DFT results

the gas-phase reaction WF6 + HCOOH → W(HCOO)F5 + HF was studied in transition-state theory with Eckart tunneling on CCSD(T)//ωB97X-D3(BJ) (ωB97X-V for some structures) (remark: the same calculation in ωB97M-V missed its lab check on rates; its basis overbinds saddles with such heavy atoms, so the barrier is probably too low), where its log10 of the high-pressure-limit rate constant (cm³ molecule⁻¹ s⁻¹) at 100 °C equals -22.2, its log10 of the high-pressure-limit rate constant (cm³ molecule⁻¹ s⁻¹) at 200 °C equals -20.5, its log10 of the high-pressure-limit rate constant (cm³ molecule⁻¹ s⁻¹) at 300 °C equals -19.3 and its log10 of the high-pressure-limit rate constant (cm³ molecule⁻¹ s⁻¹) at 400 °C equals -18.5.
Within RPBE-D3//r²SCAN+rVV10, MoF6 adsorbed on bare α-Al2O3(0001) (coverage 0.73 per nm², intact) (remark: not checked against measurements; partly dissociated, with a bond stretched by over 18%; at best metastable, as a reacted form is lower in r2SCAN+rVV10; a bond of the surface opens) is found to have an adsorbate binding energy E_b (more negative = stronger binding) of -1.96 eV.